First-principles data

## m-zirconia, calcium-niobium pair (Ca_Zr–Nb_Zr), charge -1, atom: Nb with 7 O at 1.85 to 2.27 Å, part of the defect
r²SCAN results
Nb Bader charge q (ground state): 2.80 e